| Crystal | Space group | Theory | Result |
|---|---|---|---|
| Sr2MgZn2Sn2(PO4)4 | P1 | r2SCAN | 3d-projected electron count per Zn site in the occupied bands 10; occupied Zn 3d band center relative to the valence band maximum -6.15 eV; 5s-projected electron count per Sn site in the occupied bands 1.6; occupied Sn 5s band center relative to the valence band maximum -5.24 eV; 5p-projected electron count per Sn site in the occupied bands 1.6; occupied Sn 5p band center relative to the valence band maximum -3.10 eV |
| CaLa2Pd4As4 | Pmmm | r2SCAN | 4s-projected electron count per As site in the occupied bands 1.6; occupied As 4s band center relative to the Fermi level -11.72 eV; 4p-projected electron count per As site in the occupied bands 3.8; occupied As 4p band center relative to the Fermi level -3.71 eV |
| La4N3S | R-3m | r2SCAN | 5d-projected electron count per La site in the occupied bands 1.5; occupied La 5d band center relative to the Fermi level -2.82 eV; 4f-projected electron count per La site in the occupied bands 0.2; occupied La 4f band center relative to the Fermi level -2.62 eV; 2p-projected electron count per N site in the occupied bands 4.0; occupied N 2p band center relative to the Fermi level -2.67 eV |
| Ta3Ru4Ga | P4/mmm | r2SCAN | 5d-projected electron count per Ta site in the occupied bands 3.7; occupied Ta 5d band center relative to the Fermi level -3.59 eV; 4d-projected electron count per Ru site in the occupied bands 7.3; occupied Ru 4d band center relative to the Fermi level -3.40 eV; 4s-projected electron count per Ga site in the occupied bands 1.1; occupied Ga 4s band center relative to the Fermi level -8.09 eV |
| CaMg5Pd2 | Immm | r2SCAN | 4d-projected electron count per Pd site in the occupied bands 9.7; occupied Pd 4d band center relative to the Fermi level -3.25 eV |
| YScOSe2 | P4/nmm | r2SCAN | 4p-projected electron count per Se site in the occupied bands 4.8; occupied Se 4p band center relative to the valence band maximum -2.27 eV |
| La4CoBi | C2/c | r2SCAN | 6s-projected electron count per Bi site in the occupied bands 1.6; occupied Bi 6s band center relative to the Fermi level -11.01 eV; 6p-projected electron count per Bi site in the occupied bands 3.6; occupied Bi 6p band center relative to the Fermi level -2.64 eV |
| Ni7ZnAs2 | I4/mmm | r2SCAN | 4p-projected electron count per As site in the occupied bands 3.9; occupied As 4p band center relative to the Fermi level -5.22 eV |
| CaPt3In2 | P6/mmm | r2SCAN | 5d-projected electron count per Pt site in the occupied bands 9.1; occupied Pt 5d band center relative to the Fermi level -3.15 eV; 5s-projected electron count per In site in the occupied bands 1.2; occupied In 5s band center relative to the Fermi level -6.43 eV; 5p-projected electron count per In site in the occupied bands 2.4; occupied In 5p band center relative to the Fermi level -3.65 eV |
| Zr2Ir2Ga | Immm | r2SCAN | 4p-projected electron count per Ga site in the occupied bands 2.4; occupied Ga 4p band center relative to the Fermi level -3.61 eV |
| MnCrVSe4 | Cm | r2SCAN | 3d-projected electron count per Mn site in the occupied bands 5.3; occupied Mn 3d band center relative to the Fermi level -3.62 eV; 3d-projected electron count per Cr site in the occupied bands 4.7; occupied Cr 3d band center relative to the Fermi level -2.66 eV; 3d-projected electron count per V site in the occupied bands 3.7; occupied V 3d band center relative to the Fermi level -1.71 eV |
| Pt2Cu9Au | P4/mmm | r2SCAN | 5d-projected electron count per Pt site in the occupied bands 9.3; occupied Pt 5d band center relative to the Fermi level -3.19 eV; 3d-projected electron count per Cu site in the occupied bands 9.8; occupied Cu 3d band center relative to the Fermi level -2.54 eV; 5d-projected electron count per Au site in the occupied bands 9.7; occupied Au 5d band center relative to the Fermi level -5.15 eV |
| CaPd2 | P6_3/mmc | r2SCAN | 4d-projected electron count per Pd site in the occupied bands 9.5; occupied Pd 4d band center relative to the Fermi level -2.75 eV |
| CoAl2 | P-62m | r2SCAN | 3d-projected electron count per Co site in the occupied bands 8.1; occupied Co 3d band center relative to the Fermi level -1.69 eV; 3p-projected electron count per Al site in the occupied bands 2.2; occupied Al 3p band center relative to the Fermi level -4.30 eV |
| Pb2Hf3S8 | C2/m | r2SCAN+rVV10 | 6s-projected electron count per Pb site in the occupied bands 1.9; occupied Pb 6s band center relative to the valence band maximum -6.81 eV; 6p-projected electron count per Pb site in the occupied bands 1.4; 5d-projected electron count per Hf site in the occupied bands 2.6; 3p-projected electron count per S site in the occupied bands 4.7; occupied S 3p band center relative to the valence band maximum -2.46 eV |
| Pt3SnSb5 | P2/m | r2SCAN | 5s-projected electron count per Sb site in the occupied bands 1.7; occupied Sb 5s band center relative to the Fermi level -9.59 eV; 5p-projected electron count per Sb site in the occupied bands 3.3; occupied Sb 5p band center relative to the Fermi level -3.46 eV |
| Y2Ni3IrGa4 | P-4m2 | r2SCAN | 4d-projected electron count per Y site in the occupied bands 2.0; occupied Y 4d band center relative to the Fermi level -2.65 eV; 3d-projected electron count per Ni site in the occupied bands 8.9; occupied Ni 3d band center relative to the Fermi level -1.91 eV; 5d-projected electron count per Ir site in the occupied bands 8.1; occupied Ir 5d band center relative to the Fermi level -2.87 eV |
| Mg3HfCo8 | R3m | r2SCAN | 5d-projected electron count per Hf site in the occupied bands 3.4; occupied Hf 5d band center relative to the Fermi level -2.71 eV; 3d-projected electron count per Co site in the occupied bands 7.8; occupied Co 3d band center relative to the Fermi level -2.73 eV |
| Ba6RhPdAu2 | R3 | r2SCAN | 5p-projected electron count per Ba site in the occupied bands 6.0; occupied Ba 5p band center relative to the Fermi level -14.10 eV; 4d-projected electron count per Rh site in the occupied bands 9.1; occupied Rh 4d band center relative to the Fermi level -1.61 eV; 4d-projected electron count per Pd site in the occupied bands 9.7; occupied Pd 4d band center relative to the Fermi level -2.58 eV |
| KY(NH2)4 | C2/c | r2SCAN | 3p-projected electron count per K site in the occupied bands 6.0; occupied K 3p band center relative to the valence band maximum -12.50 eV; 4d-projected electron count per Y site in the occupied bands 1.2; occupied Y 4d band center relative to the valence band maximum -2.17 eV; 2p-projected electron count per N site in the occupied bands 4.4; occupied N 2p band center relative to the valence band maximum -2.62 eV |
| In4Sn5Bi | P4/mmm | r2SCAN | 5p-projected electron count per Sn site in the occupied bands 2.2; occupied Sn 5p band center relative to the Fermi level -3.13 eV; 6s-projected electron count per Bi site in the occupied bands 1.9; occupied Bi 6s band center relative to the Fermi level -10.92 eV; 6p-projected electron count per Bi site in the occupied bands 3.0; occupied Bi 6p band center relative to the Fermi level -2.96 eV |
| C6H8N2O4 | P2_1/c | r2SCAN+rVV10 | 2p-projected electron count per N site in the occupied bands 3.6; occupied N 2p band center relative to the valence band maximum -4.04 eV |
| Ca2Rh2ZnSn3 | Cm | r2SCAN | 4d-projected electron count per Rh site in the occupied bands 8.7; occupied Rh 4d band center relative to the Fermi level -2.33 eV; 3d-projected electron count per Zn site in the occupied bands 10; occupied Zn 3d band center relative to the Fermi level -7.16 eV; 5s-projected electron count per Sn site in the occupied bands 1.5; occupied Sn 5s band center relative to the Fermi level -7.65 eV |
| YCrIn5 | P4/mmm | r2SCAN | 5p-projected electron count per In site in the occupied bands 2.0; occupied In 5p band center relative to the Fermi level -3.20 eV |